First-principles data

DFT-r2SCAN gives Bi substituting for Si (site 9 of 10) in Sn3GeSi10 (space group Cm) (1 in 50) a lattice constant a of 13.38 Å, a b-axis lattice constant of 4.031 Å, a lattice constant c of 12.12 Å, an average distance from the impurity site to the 4 nearest atoms of 2.690 Å and an atomic volume change ΔΩ/Ω0 of 1.097 %.
rVV10 predicts that the (100) surface of N1 Ti1 V1 (space group P4/nmm) (6.0 Å thick) has a computed Eg of 0.00 eV.
DFT-r2SCAN gives a substitutional tin impurity at the gallium site (Sn_Ga) (site 2 of 2) in Al5 Ga4 Zn1 (space group P-1) (1/20 substitution) a DOS near EF (about ±0.4 eV) of 0.340 states/eV per atom.
DFT-PBEsol gives Au2 La1 Zn2 (space group I4/mmm) a ΔEf of -0.55 eV per atom.
DFT-PBEsol predicts that Cd1 Sb4 Sn2 Zn1 (space group I-4) has a cell volume per atom of 32.6 Å3/atom.
DFT-r2SCAN predicts that the (0001) surface of Hf3 In3 Zr1 (space group P6₃/m) (12.5 Å thick) has a DOS near EF (about ±0.2 eV) of 0.822 states/eV per atom.
DFT-r2SCAN gives a neutral titanium self-interstitial (Tiᵢ) in Hf1 Si1 Ti1 (space group Pnma) (24-atom supercell) a DOS near EF (about ±0.4 eV) of 0.798 states/eV per atom.
DFT-PBEsol gives the (001) surface of F5 K1 Zr1 (space group Immm) (13.7 Å thick) an electron affinity of 3.43 eV.
mBJ predicts that AgAlSe2O8 (space group C2/m) has a computed Eg of 3.36 eV.
DFT-r2SCAN predicts that a neutral vacancy on the lithium sublattice (V_Li) (site 2 of 2) in Cl8 Cr1 Li5 (space group Cmmm) (28-atom supercell) has an average displacement of first-nearest-neighbor atoms away from the defect site of 0.037 Å and a maximum displacement of a host atom from its unrelaxed position of 0.181 Å.
DFT-HSE06 gives Ge substituting for Al in NbWAlC (space group P-3m1) (1 in 8) a substitution energy E_sub of 0.64 eV.
DFT-HSE06 gives the (0001) surface of Hf1 Pd3 (space group R-3m) (11.5 Å thick) a computed Eg of 0.00 eV.
PET-OMat-S+D3(BJ) (machine-learned potential) predicts that a substitutional cadmium impurity at the indium site (Cd_In) in Al4 In1 P5 (space group I-4m2) (1/5 substitution) has a substitution energy E_sub of 0.74 eV.
DFT-r2SCAN predicts that a substitutional lead impurity at the arsenic site (Pb_As) in As1 Fe2 P1 Sr1 (space group I4mm) (1/5 substitution) has a substitution energy E_sub of 2.63 eV.
DFT-r2SCAN predicts that As4 Be1 Ge2 Zn1 (space group I-4) has a computed maximum gap around the Fermi energy of 0.909 eV and a computed electronic gap between occupied and empty levels of 0.909 eV.
PET-MAD-S 1.6 (machine-learned potential) gives the (010) surface of Be1 Te2 Zn1 (space group Pmc2₁) (7.1 Å thick) a γ_surf of 0.36 J m⁻².
DFT-r2SCAN predicts that Ca substituting for Nb in D022 NbAl3 (space group I4/mmm) (1 in 9) has a DOS near EF (about ±0.4 eV) of 0.199 states/eV per atom.
DFT-PBEsol gives Ni1 P1 Ta1 (space group Pnma) a cell volume per atom of 12.6 Å3/atom.
SOGGA gives a substitutional phosphorus impurity at the selenium site (P_Se) (next to 2 Sc and 4 Y) in Sc1 Se2 Y1 (space group P4/mmm) (1/16 substitution) a DOS near EF (about ±0.4 eV) of 0.555 states/eV per atom.
DFT-HSE06 predicts that the (100) surface of Hf4 Rh3 Ru1 (space group I4/mmm) (4.5 Å thick) has a DOS near EF (about ±0.2 eV) of 0.524 states/eV per atom.
DFT-HSE06 gives Cd6Hg12Zn3Te20I (space group Cm) a computed maximum gap around the Fermi energy of 0.224 eV and a computed electronic gap between occupied and empty levels of 0.000 eV.
r2SCAN+SOC gives Si substituting for As (next to 2 Bi and 4 Sb) in BiSbAs2 (space group Pm) (1 in 16) (remark: doubtful: it includes the strain energy of another functional's geometry) a substitution energy E_sub of 0.83 eV.
HSE03 predicts that the (100) surface of Cu4 Ni4 Pt1 (space group I4/mmm) (7.6 Å thick) has a computed Eg of 0.00 eV.
DFT-HSE06 gives the (100) surface of Mo4 Zr1 (space group I4/m) (3.6 Å thick) an E_vac − EF of 4.20 eV.